| formula | case | theory | remark | result |
|---|---|---|---|---|
| amorphous Al2O3 with a surface OH density of 7.2 nm⁻² | surface Al atom (bonded to 5 O, and to O of the adsorbate; 2.0 Å below the adsorbate-free surface's top heavy atom) beside intact adsorbed MeCHO, coverage 0.90 per nm² | PBEsol ΔSCF on r2SCAN+rVV10 geometries | one small patch, and a learned potential made the glass; the surface is metastable, as it has a lower form; its calibration, in a metal, may not carry over; at best metastable, as a reacted form is lower | Al 2p3/2 core-electron binding energy (CEBE) from the adsorbate-free substrate's vacuum level on a scale anchored to one measured line 79.57 eV |
| dehydrated a-SiO2 surface carrying free OH groups (1.4 per nm²) alongside strained, exposed Si atoms | Al atom (in C2H6Al; bonded to 2 C, and to 2 O of the surface) of reacted AlMe3 (split into C2H6Al (on O) and CH3 (on Si)), coverage 0.69 per nm² | HSE06 ΔSCF on r2SCAN+rVV10 geometries | its lab check passed, but had no case like this; one small patch, and a learned potential made the glass; the surface is metastable, as it has a lower form; its calibration, in a metal, may not carry over; other products may be lower | Al 2p3/2 core-electron binding energy (CEBE) from the adsorbate-free substrate's vacuum level on a scale anchored to one measured line 79.02 eV |
| bare (110) face of NiAl | surface Al atom (bonded to 6 Ni and 3 Al, and to N of the adsorbate; 0.2 Å above the adsorbate-free surface's top heavy atom) beside intact adsorbed SiH2(NMe2)2, coverage 1.08 per nm² | r2SCAN ΔSCF on r2SCAN+rVV10 geometries | its lab check passed, but had no case like this; its calibration, in a metal, may not carry over | Al 2p3/2 core-level binding energy (CLBE, Fermi-level reference, aligned to one measured peak) 72.84 eV |
| bare RuAl(110) | surface Al atom (bonded to 6 Ru and 3 Al, and to Cl of the adsorbate; level with the adsorbate-free surface's top heavy atom) beside reacted SiCl4 (split into Cl2Si (on Ru) and 2 × Cl (on Al and Ru)), coverage 1.00 per nm² | r2SCAN ΔSCF on r2SCAN+rVV10 geometries | its lab check passed, but had no case like this; its calibration, in a metal, may not carry over; other products may be lower | Al 2p3/2 core-level binding energy (CLBE, Fermi-level reference, aligned to one measured peak) 72.37 eV |
| clean, distorted cubic TaN(100) surface | Al atom (bonded to 3 Cl, and to N of the surface) of intact adsorbed AlCl3, coverage 0.65 per nm² | PBEsol ΔSCF on r2SCAN+rVV10 geometries | its lab check passed, but had no case like this; the thin slab distorts; the surface is metastable, as it has a lower form; the slab is probably too thin, so it may be 0.4 eV off; its calibration, in a metal, may not carry over | Al 2p3/2 core-level binding energy (CLBE, Fermi-level reference, aligned to one measured peak) 75.12 eV |
| clean C54 TiSi2(001) surface | Al atom (bonded to 2 C and Cl, and to Si and Ti of the surface) of intact adsorbed AlMe2Cl, coverage 0.64 per nm² | RPBE ΔSCF on r2SCAN+rVV10 geometries | its lab check passed, but had no case like this; the thin slab distorts; the surface is metastable, as it has a lower form; its calibration, in a metal, may not carry over; at best metastable, as a reacted form is lower | Al 2p3/2 core-level binding energy (CLBE, Fermi-level reference, aligned to one measured peak) 73.36 eV |
| clean (010)-oriented NiSi surface (Pnma convention, b shorter than a and c) | Al atom (in C2H6Al; bonded to H and 2 C, and to 2 Ni of the surface) of reacted AlMe3 (split into C2H6Al (on Ni and Si) and CH3 (on Si)), coverage 0.89 per nm² | RPBE ΔSCF on r2SCAN+rVV10 geometries | its lab check passed, but had no case like this; the thin slab distorts; the surface is metastable, as it has a lower form; its calibration, in a metal, may not carry over; other products may be lower | Al 2p3/2 core-level binding energy (CLBE, Fermi-level reference, aligned to one measured peak) 72.39 eV |
| bare (10-10) face of AlN | surface Al atom (bonded to 3 N, and to N of the adsorbate; level with the adsorbate-free surface's top heavy atom) beside intact adsorbed HNMe2, coverage 1.08 per nm² | PBEsol ΔSCF on r2SCAN+rVV10 geometries | its lab check passed, but had no case like this; its calibration, in a metal, may not carry over | Al 2p3/2 core-electron binding energy (CEBE) from the adsorbate-free substrate's vacuum level on a scale anchored to one measured line 77.70 eV |
| gaseous tris(dimethylamido)aluminium (Al(NMe2)3) | Al atom (bonded to 3 N), isolated molecule | HSE06 ΔSCF on r2SCAN+rVV10 geometries | its lab check passed, but lacked some of these elements; its calibration, in a metal, may not carry over | Al 2p3/2 BE (vs. E_vac, one-point calibration to experiment) 78.68 eV |
| bare Al(111) | surface Al atom (bonded to 7 Al, and to O and Mo of the adsorbate; 0.1 Å below the adsorbate-free surface's top heavy atom; one of 2 alike) beside reacted MoO2Cl2 (split into ClMo (on Al), 2 × O (on Al) and Cl (on Al)), coverage 0.91 per nm² | PBEsol ΔSCF on r2SCAN+rVV10 geometries | its lab check passed, but had no case like this; other products may be lower | Al 2p3/2 core-level binding energy (CLBE, Fermi-level reference, aligned to one measured peak) 72.60 eV; Al 2p3/2 relative binding energy (substrate line set to zero) -0.04 eV |
| gaseous trimethylaluminium dimer (Al2Me6) | Al atom (bonded to 4 C; one of 2 alike), isolated molecule | HSE06 ΔSCF on r2SCAN+rVV10 geometries | its lab check passed, but lacked some of these elements; its calibration, in a metal, may not carry over | Al 2p3/2 BE (vs. E_vac, one-point calibration to experiment) 78.91 eV |
| clean Mo(110) surface | Al atom (bonded to 3 C, and to 3 Mo of the surface) of intact adsorbed AlMe3, coverage 0.89 per nm² | PBEsol ΔSCF on r2SCAN+rVV10 geometries | its lab check passed, but had no case like this; its calibration, in a metal, may not carry over; at best metastable, as a reacted form is lower | Al 2p3/2 core-level binding energy (CLBE, Fermi-level reference, aligned to one measured peak) 72.20 eV |
| β-Si3N4(0001) with 6.0 NH2 and 6.0 NH per nm² | Al atom (bonded to 3 Cl, and to N of the surface) of intact adsorbed AlCl3, coverage 0.67 per nm² | HSE06 ΔSCF on r2SCAN+rVV10 geometries | its lab check passed, but had no case like this; its calibration, in a metal, may not carry over | Al 2p3/2 core-electron binding energy (CEBE) from the adsorbate-free substrate's vacuum level on a scale anchored to one measured line 78.87 eV |
| bare (100) face of MgO | Al atom (bonded to 2 C and Cl, and to O of the surface) of intact adsorbed AlMe2Cl, coverage 0.71 per nm² | HSE06 ΔSCF on r2SCAN+rVV10 geometries | its lab check passed, but had no case like this; its calibration, in a metal, may not carry over | Al 2p3/2 core-electron binding energy (CEBE) from the adsorbate-free substrate's vacuum level on a scale anchored to one measured line 77.50 eV |
| bare Cu(111) | Al atom (bonded to 3 F, and to Cu of the surface) of intact adsorbed AlF3, coverage 1.14 per nm² | r2SCAN ΔSCF on r2SCAN+rVV10 geometries | its lab check passed, but had no case like this; its calibration, in a metal, may not carry over | Al 2p3/2 core-level binding energy (CLBE, Fermi-level reference, aligned to one measured peak) 73.44 eV |